First-principles data

1. orthorhombic antimony trisulfide, Sr_Sb defect, on the 4c site with 6 S neighbours at a mean 2.84 Å: r2SCAN+rVV10 Bader charge of the Sr atom (defect charge +1) 1.53 e, Bader charge of the Sr atom (defect charge -1) 1.53 e